Simulation summary

Mg2Pd4Sn3 (C2/m); HSE12; density of electronic states g(E) within roughly 0.2 eV on either side of the Fermi level: 0.279 states/eV per atom
ordered SrMg0.8Zn0.2(101) surface (P4/mmm), 8.0 Å thick film; BEEF-vdW (remark: doubtful); density of electronic states g(E) within roughly 0.2 eV on either side of the Fermi level: 1.264 states/eV per atom